Computed values

optB88-vdW run on YGa4AlN6 (Cm, monoclinic), neutral gallium vacancy (site 2 of 2), 36-atom simulation cell, with respect to the elemental phases (remark: doubtful: it includes the strain energy of another functional's geometry) finished: defect formation enthalpy ΔHf = 6.96 eV
SCAN run on ordered Hf0.75Ti0.25N (I4/mmm, tetragonal), neutral titanium vacancy, 32-atom simulation cell, with respect to the elemental phases (remark: doubtful: it includes the strain energy of another functional's geometry) finished: defect formation enthalpy ΔHf = 1.62 eV